Simulation summary

| Compound | Symmetry | System | Theory | Result |
|---|---|---|---|---|
| intermetallic MnZnGa2 | P4/mmm | Re-for-Mn substitution (Re_Mn), substituted fraction x = 1/8 | BEEF-vdW | density of states within about 0.4 eV of the Fermi level 0.377 states/eV per atom; spin polarisation near the Fermi level -3.34 %; net spin moment of the cell 2.122 μB; largest spin moment on one atom 3.028 μB |
| LaV2Si2C | P4/mmm | neutral vanadium vacancy (Vac_V), 24-atom simulation cell | PBEsol | mean outward shift of the defect site's first shell of neighbours -0.014 Å; largest shift of a host atom 0.036 Å |